wurtzite ZnO, Si-Cu pair (SiZn–CuZn), q = +2, S = 1/2, approximately C1 symmetry by HSE06 → net spin magnetization summed over all Cu sites 0.77 electrons, net spin magnetization summed over all O sites 0.22 electrons, net spin magnetization summed over all Si sites 0.00 electrons, net spin magnetization summed over all Zn sites 0.01 electrons
hexagonal La2O3 [P-3m1], Cu on La's site, charge +1, spin 1/2, about C1 symmetry by DD-PBE0 on HSE06 geometries (remark: a lower, rearranged state exists) → net spin magnetization summed over all Cu sites 0.00 electrons, net spin magnetization summed over all La sites -0.01 electrons, net spin magnetization summed over all O sites 1.01 electrons
baddeleyite-type HfO2, Cu-Mg pair (Cu_i–Mg_Hf), q = 0, S = 1/2, approximately C1 symmetry by HSE06 → net spin magnetization summed over all Cu sites 0.66 electrons, net spin magnetization summed over all Hf sites 0.00 electrons, net spin magnetization summed over all Mg sites 0.00 electrons, net spin magnetization summed over all O sites 0.34 electrons